Simulation summary

r²SCAN + spin-orbit coupling gives cesium rubidium protactinium sulfide (Cs2RbPaS4) (P2/m) a r2SCAN gap with the coupling of 1.53 eV.

r2SCAN gives BaFe2P4 (I4/mmm) a states at the Fermi level of 0.66 per eV per atom.